Q: What does r²SCAN+rVV10 give for the neutral point defect V_O (site 1 of 3) in KCrC4H4O10 in C2/m (supercell of 40 atoms)?
A: The total magnetic moment per cell is 6 μ_B and the highest spin moment of any atom is 2.540 μ_B.

Q: What does r²SCAN+D3(BJ) give for caesium hexafluoroiridate(IV) (Cs2IrF6) in Fm-3m?
A: The highest spin moment of any atom is 0.572 μ_B.

Task: estimate the HSE06 result for a neutral Ti vacancy in TiPdGe in F-43m (48-atom cell) (remark: doubtful: the run may have ended in a false, metastable or unconverged electronic or spin state).
Answer: calculated widest band gap in the vicinity of the Fermi level 0.312 eV, calculated energy gap between occupied and unoccupied states 0.000 eV and highest spin moment of any atom 0.128 μ_B

Q: What does HSE06 give for the (11-20) surface of Hf3Ti2In3 in P63/mcm (8.2 Å film)?
A: The calculated electronic band gap is 0.0 eV.

Q: What does r2SCAN give for CaZnAl in Imm2?
A: The lattice parameter a is 4.531 Å, the b-axis length is 7.290 Å, the c-axis length is 7.842 Å, the density ρ is 3.397 g/cm³, the average nearest-neighbor distance ⟨dNN⟩ is 2.798 Å and the min. internuclear distance is 2.628 Å.

Q: What does PET-MAD-S 1.6 (machine-learned potential) give for the point defect Br_S (site 1 of 2) in La4PtS2Se in P2/m (1 out of 8)?
A: The energy of substitution is 1.8 eV.

Task: estimate the mBEEF result for a (100)-oriented surface of ruthenium tungsten oxide (RuWO5) in Pmma (3.8 Å thick) (remark: doubtful: it includes the strain energy of another functional's geometry).
Answer: surface energy γ 0.6 J/m^2

Q: What does rev-vdW-DF2 give for a 2D sheet of F2O6P2Te in P-3 (1-layer slab)?
A: The formation energy per atom is -2.0 eV atom⁻¹.

Q: What does mBEEF give for the point defect Ti_Sn in Cu3Au-type Pt3Sn (1 out of 8) (remark: doubtful: it includes the strain energy of another functional's geometry)?
A: The energy of substitution is -2.3 eV.

Q: What does r²SCANh give for strontium vanadium oxide (SrV3O7) in Pmmn?
A: The calculated widest band gap in the vicinity of the Fermi level is 2.790 eV, the calculated energy gap between occupied and unoccupied states is 2.790 eV and the highest spin moment of any atom is 1.028 μ_B.

Q: What does HSE06 give for the neutral point defect V_Au in Pt3Au intermetallic in R-3m (supercell of 36 atoms)?
A: The density of states within about 0.4 eV of the Fermi energy is 0.841 states/eV per atom.

Q: What does LDA give for the point defect In_Ga (9-fold site) in CaNiGa6 intermetallic in P4/mmm (1 out of 24) (remark: doubtful: it includes the strain energy of another functional's geometry)?
A: The energy of substitution is 0.4 eV.

Task: estimate the HSEsol result for the point defect Fe_Ni in CaNi2Zn3 intermetallic in P6/mmm (1 out of 12) (remark: doubtful).
Answer: density of states within about 0.4 eV of the Fermi energy 0.355 states/eV per atom

Task: estimate the BEEF-vdW result for CoIn6 intermetallic in P4/mmm.
Answer: calculated electronic band gap 0.0 eV

Q: What does r2SCAN give for CaMgLa2 intermetallic in P4/mmm?
A: The lattice parameter a is 4.054 Å, the c-axis length is 8.724 Å, the density ρ is 3.963 g/cm³, the average nearest-neighbor distance ⟨dNN⟩ is 3.513 Å and the min. internuclear distance is 3.414 Å.

Q: What does BEEF-vdW give for a (100)-oriented surface of ordered In0.8Al0.2As in I-4 (14.2 Å thick) (remark: doubtful: it includes the strain energy of another functional's geometry)?
A: The surface energy γ is 0.7 J/m^2.

Q: What does optB86b-vdW give for a thin film exposing the (010) face of Pt5In intermetallic (approximately 8 Å thick, {110} in cubic notation)?
A: The calculated electronic band gap is 0.0 eV.

Task: estimate the r²SCAN+D3(BJ) result for a (111)-oriented surface of bcc vanadium metal (12.0 Å thick).
Answer: surface energy γ 3.6 J/m^2
Experiment gives V (bcc, Im-3m) a mean surface energy of 2.5 J/m².

Task: estimate the r2SCAN result for a (100)-oriented surface of Pd5Ni2 intermetallic in I4/mmm (5.4 Å thick).
Answer: density of states within about 0.2 eV of the Fermi energy 1.076 states/eV per atom, spin polarization P close to the Fermi level -57.66 % and highest spin moment of any atom 1.036 μ_B

Task: estimate the r2SCAN result for ruthenium nickel germanide (RuNiGe4) in Fmmm.
Answer: lattice parameter a 8.289 Å, b-axis length 8.289 Å and c-axis length 10.49 Å

Q: What does PBEsol give for lead tin mercury telluride (PbSn2HgTe4) in P2/m?
A: The density of states within about 0.4 eV of the Fermi energy is 0.355 states/eV per atom, the shear modulus (VRH average) is 14.07 GPa, the isotropic Young's modulus in the Voigt–Reuss–Hill (VRH) scheme is 38.41 GPa and the Hill-averaged Poisson ratio is 0.365.

Q: What does PBEsol give for a (110)-oriented surface of L21 AlHfNi2 (8.5 Å thick)?
A: The density of states within about 0.2 eV of the Fermi energy is 0.575 states/eV per atom.

Task: estimate the PET-OMat-S (machine-learned potential) result for Li3PSe2Te2 in Pc.
Answer: shear modulus (VRH average) 8.76 GPa, isotropic Young's modulus in the Voigt–Reuss–Hill (VRH) scheme 23.19 GPa, highest zone-center phonon frequency of the computed cell 405.5 cm-1, enthalpy of mixing ΔH_mix from the Pmn21 end members Li3PSe4 and Li3PTe4 2.924 meV atom⁻¹, Hill-averaged Poisson ratio 0.324 and polycrystalline longitudinal sound velocity 3.059 km s⁻¹

Q: What does r2SCAN give for strontium nickel zinc fluoride (SrNi2ZnF8) in Cmmm?
A: The calculated electronic band gap is 3.0 eV.

Q: What does SevenNet-l3i5 (machine-learned potential) give for Hf4Ta4Mn7Ru intermetallic in P-43m?
A: The bulk modulus is 172 GPa.

Q: What does PBEsol give for the neutral point defect Al_Sn (4-fold site) in BaAl2Sn2 intermetallic in P4/nmm (supercell of 30 atoms)?
A: The density of states within about 0.4 eV of the Fermi energy is 0.376 states/eV per atom.

Task: estimate the r2SCAN result for the neutral point defect V_Hg in silver mercury fluoride (AgHgF6) in P-1 (32-atom supercell, referenced to the pure elements).
Answer: defect formation enthalpy ΔHf 5.4 eV

Q: What does PBEsol give for ordered Ga0.625Al0.375P in Cm?
A: The calculated widest band gap in the vicinity of the Fermi level is 1.426 eV and the calculated energy gap between occupied and unoccupied states is 1.426 eV.

Q: What does r2SCAN give for the neutral point defect Cu_i in Pb6STe5 in P-1 (supercell of 24 atoms)?
A: The greatest distance moved by any host atom is 0.244 Å.

Task: estimate the LDA result for S3TaTeW in Cm.
Answer: density of states within about 0.2 eV of the Fermi energy 0.529 states/eV per atom

Task: estimate the vdW-DF3-opt2 result for PdAuCu4Al6 intermetallic in I4/mmm (remark: doubtful: it includes the strain energy of another functional's geometry).
Answer: enthalpy of mixing ΔH_mix from the P4/mmm end members PdCu2Al3 and AuCu2Al3 6.766 meV atom⁻¹

Task: estimate the r2SCAN result for a (100)-oriented surface of TiNb2 intermetallic in I4/mmm (11.4 Å thick).
Answer: E_vac − EF 3.6 eV